Calculated properties

Formula, Method, "d(Hf_ads–N_surf), shortest [Å]", Shortest Hf-Hf bond length at the adsorbate/surface interface [Å], "d(Br_ads–Hf_surf), shortest [Å]", "d(N_ads–Hf_surf), shortest [Å]", Longest Hf–Br bond in the adsorbed species [Å], Hf–N bond length in the adsorbate [Å]
Hf(NH₂)Br₄ adsorbed on the Hf/N-terminated HfN(100) surface, rev-vdW-DF2, 2.27, 3.30, 2.71, 2.24, 2.73, 2.20